We ran PET-OMAD-S+D3(BJ) (machine-learned potential) on monoclinic BiSbS2Te [No. 10] and found that its enthalpy of formation is -0.29 eV/atom.

When tetragonal ScGeS [No. 129] is calculated with HSE, the enthalpy of formation is -1.30 eV/atom.